Simulation summary

Within HSE06, LaYFe2CSi2 [Cm] is found to have a volume of 16.2 Å³/atom.
Within SevenNet-l3i5 (machine-learned potential), MgPb₃S₃Se [R3m] is found to have a volume of 25.4 Å³/atom.